First-principles data

m-hafnium oxide, phosphorus on the hafnium site, in its lowest form at each charge; HSE06 (remark: not checked against measurements); trace of the relaxation volume tensor for q = -1, EF at the VBM 5.7 Å^3; defect relaxation volume in charge state -1 at EF = E_CBM 5.7 Å^3; rate of change of the formation energy with equibiaxial tensile strain in (001), charge -1, Fermi level at the top of the valence band -78 meV/%; strain coefficient of the formation energy for uniaxial stress along [100], tension positive, charge state q = -1, EF = VBM -109 meV/%
amorphous 5:1:3 indium-gallium-zinc oxide, O atom (bonded to 3 In and 1 Zn; 1.74 Å from the defect) at an O vacancy (charge 0; the missing O was bonded to 4 In; nearest metals In at 1.7 Å, In at 1.9 Å, In at 2.1 Å, In at 2.6 Å and Zn at 3.2 Å); r²SCAN (remark: such values missed their lab check; a learned potential made the glass; it may ionize in a larger cell; the sign means little, as η is near 1); ¹⁷O C_Q 2.64 MHz; asymmetry parameter η of the electric field gradient tensor 0.99
Si(100)-(2×1), with one H on each dimer atom, C atom (in C11H21O2; bonded to 3 H and C; one of 6 alike) of reacted 2,2,6,6-tetramethyl-3,5-heptanedione (enol) (turned into C11H21O2 (with H from the slab, on Si)), coverage 0.42 per nm²; PBEsol ΔSCF on r2SCAN+rVV10 geometries (remark: its lab check passed, but had no case like this; other products may be lower); EB(C 1s) (adsorbate-free surface E_vac = 0, calibrated to one experimental line) 289.42 eV
amorphous WO3 slab with a surface OH density of 4.1 per nm², modeling the native oxide on tungsten, MoO2Cl2 adsorbed on a full inhibitor layer of acetic acid (bound by AcOH + OH* → C2H3O2* + H2O; 3.4 per nm²), 1.46 nm² cell, gas at 10 Pa; transition-state theory on HSE06-D3(BJ)//r2SCAN+rVV10 (remark: not checked against measurements; one patch of a glass that a learned potential made; with estimated vibrations); log10 of the equilibrium site occupancy (fraction of sites) by the intact molecule at 400 °C, neglecting reactions -6.5
amorphous 1:3:6 indium-gallium-zinc oxide, O atom (bonded to 3 Ga; 3.11 Å from the defect) at an O vacancy (charge +2; the missing O was bonded to 1 Ga and 2 Zn; nearest metals Zn at 1.9 Å, Ga at 2.4 Å, Zn at 2.5 Å, Ga at 2.8 Å and Zn at 3.6 Å); HSE06 on r2SCAN geometries (remark: such values missed their lab check; a learned potential made the glass); ¹⁷O C_Q 5.39 MHz
CF on the bare TiN(100) surface, coverage 0.86 per nm², intact; r2SCAN+rVV10 (remark: this method missed its lab check; at best metastable, as a reacted form is lower in r2SCAN+rVV10); electronic adsorption energy ΔE_ads, exothermic negative -3.50 eV
orthorhombic Ni3Y2Si5 [Ibam], r2SCAN structure, axes c < a < b; HSE06; ⟨vF⟩ 6.71 ×10⁵ m/s
rock salt ZnO, stress-free; LDA (remark: the same calculation in r2SCAN+rVV10 missed its lab check); relative energy (wurtzite phase = 0) 216.7 meV per formula unit
AlH(CH3)2Cl* + NiCl* -> AlH(CH3)Cl* + Ni(CH3)Cl* on Al/Ni-terminated NiAl (110); harmonic transition-state theory on optB88-vdW//rev-vdW-DF2 (remark: the same calculation in rev-vdW-DF2 missed its lab check on barriers; the path may rise further; only an estimate, as no saddle converged); log10 of the forward rate constant in s⁻¹ at 200 °C, per site at unit coverages 7.7; log10 of the forward rate constant in s⁻¹ at 300 °C, per site at unit coverages 8.5; log10 of the forward rate constant in s⁻¹ at 400 °C, per site at unit coverages 9.0; log₁₀(k_−1/s⁻¹), reverse step, per site with θ = 1 for each reacting adsorbate, T = 300 °C 2.7
4H-silicon carbide, sulfur on the carbon site, in its lowest form at each charge; HSE06 (remark: not checked against measurements); transition level ε(1+/2+) measured from the VBM 2.51 eV; dε(+2/+1)/dP, referenced to the VBM 4 meV/GPa; pressure dependence of the (+2/+1) level depth below EC, d(EC − ET)/dP -1 meV/GPa
gaseous OAc, name: the neutral radical of the acetato ligand; CCSD(T)//ωB97X-D3(BJ) (remark: not checked against measurements); IP_vert 11.35 eV; adiabatic ionisation potential (AIP) for forming the rearranged cation 7.65 eV; vertical EA 2.57 eV; vertical detachment energy (VDE) of the anion 3.71 eV
gas-phase dissociative electron attachment e⁻ + Ge(OEt)3 → Ge(OEt)2⁻ + OEt; r2SCAN-D4//ωB97X-D3(BJ) (remark: not checked against measurements; a structure keeps a stray imaginary mode); thermochemical threshold at 0 K 1.11 eV
cubic tantalum [Im-3m], crystal surface cut parallel to the (6 5 -1) plane, unreconstructed, vicinal to (110); LDA on rescaled PBEsol geometries (remark: not checked against measurements); work function 4.70 eV
α-cristobalite SiO2(101) surface with 4.9 single silanol groups per nm², ordered monolayer of the silanetriol C7H10O3Si (O-H* + R-Si(OH)3 → O-Si(OH)2R* + H2O, R = benzyl), 2.45 molecules per nm², 1 per cell; rev-vdW-DF2 (remark: this kind of calculation missed its lab check; such changes were mostly too negative; the silanes aren't cross-linked); work function shift ΔΦ on coating (vacuum-level step, excluding band bending) -1.14 eV
BH3(a) → BH2(a) + H(a) on the Cu(111) facet; r2SCAN+rVV10//rev-vdW-DF2 (remark: not checked against measurements); surface reaction energy ΔE, each adsorbate in its own cell 0.44 eV
aqueous cleavage of the Si-O bond of Si(C2H5)(OH)2-OSiH3 (a cluster model of a low-k film or a silane's monolayer) by F⁻, 3 further explicit waters, etchant at 1 mol/L, associative path; ωB97M-V/SMD//B3LYP-D4 (remark: this method missed its lab check; the change with temperature is unreliable); Gibbs energy of activation at 80 °C taken as the largest increase from the reactants or any preceding minimum 80.2 kJ mol⁻¹; log₁₀(k_TST/s⁻¹) per bond (80 °C, [etchant] = 1 M) 1.0
Pt(111) with adsorbed CH2CO; r2SCAN+rVV10//rev-vdW-DF2 (remark: the same calculation in rev-vdW-DF2 missed its lab check); adsorbate binding energy (negative = attractive) -2.11 eV; formation energy referenced to gas-phase CH4, H2O and H2 2.18 eV
hexagonal molybdenum phosphide [P-6m2], aluminum diffusion by exchange with a vacancy, on Mo's site, paired with a vacancy of Mo; optB86b-vdW on r2SCAN geometries (remark: not checked against measurements; a structure wasn't relaxed in its final electronic state; a saddle isn't fully relaxed; activation energies built on it missed their lab check); migration barrier within the (001) plane 3.86 eV; Em (3D), upper bound 5.55 eV; highest transition-state energy among the impurity hops, referenced to the ground-state impurity–vacancy complex 0.54 eV
Y-doped wurtzite GaN with Y on 8.33% of cation sites, (0001) film at -3% biaxial strain, one quasi-random Ga44Y4N48 cell; LDA (remark: the same calculation in r2SCAN+rVV10 missed its lab check); ε∞,⊥ 5.74; high-frequency dielectric constant parallel to the c axis 6.11
elementary step SiH3N(CH3)2* + * → N(CH3)2* + SiH3* on Si-terminated CoSi2(111); rev-vdW-DF2 (remark: not checked against measurements); surface reaction energy ΔE, each adsorbate in its own cell -0.55 eV
germanium, substitutional palladium; r2SCAN with HSE06 band edges (remark: an unsure finite-size correction; spin-orbit coupling matters here, and is left out; less sure for a partly filled d or f shell; this method missed its lab check); transition level ε(1-/0) measured from the VBM 0.46 eV; transition level ε(1-/0) measured down from the CBM 0.29 eV
amorphous 3:1:2 indium-gallium-zinc oxide, O atom (neighbours Ga at 1.87 Å (which has 4 O), Zn at 1.98 Å (4 O), Zn at 1.99 Å (4 O), In at 2.54 Å (4 O); 3.35 Å from the defect) at an O vacancy (charge 0; the missing O was bonded to 2 In and 1 Ga; nearest metals Ga at 1.5 Å, In at 1.8 Å, In at 2.5 Å, Ga at 3.4 Å and Zn at 3.5 Å); HSE06 on r2SCAN geometries (remark: such values missed their lab check; a learned potential made the glass; the sign means little, as η is near 1); ¹⁷O C_Q -2.71 MHz; asymmetry parameter η of the electric field gradient tensor 0.98
a-Si3N4 with 4.3 NH2/nm² and 4.3 NH/nm², reaction N-H* + Ru(EtCp)2 → N-Ru(EtCp)* + EtCpH (Ru(EtCp)2 = bis(ethylcyclopentadienyl)ruthenium) at a full inhibitor layer of benzoic acid (bound by PhCOOH + NH2* → C7H5O2* + NH3; 4.3 per nm²), 1.16 nm² cell, gas at 10 Pa; transition-state theory on HSE06-D3(BJ)//r2SCAN+rVV10 (remark: not checked against measurements; from a constrained structure, not a true saddle; its edge-sharing tetrahedra may be unusually reactive; one patch of a glass that a learned potential made; the final products' energy is unknown; the slab has a lower form; with estimated vibrations); common logarithm of the net per-site reaction rate in s⁻¹ at 150 °C, competition from other reactions ignored -115.1; common logarithm of the net per-site reaction rate in s⁻¹ at 250 °C, competition from other reactions ignored -93.4; common logarithm of the net per-site reaction rate in s⁻¹ at 350 °C, competition from other reactions ignored -78.6
N-doped rutile TiO2 (2 N on O sites and 1 O vacancy per 8 formula units), lowest arrangement found, stress-free, space group Imm2, the ideal rutile cell's axes a ≤ b; r2SCAN+rVV10 (remark: this method missed its lab check; undoped rutile TiO2 comes out much too soft); frequency of the soft mode polarized along a 121 1/cm; frequency of the soft mode polarized along b 121 1/cm; soft-mode frequency ωs in the c direction 132 1/cm; soft-mode share of the a-axis lattice permittivity 0.20; fractional soft-mode contribution to ε_ion along b 0.20; relative weight of the soft mode in the phonon part of the permittivity (E ∥ c) 0.48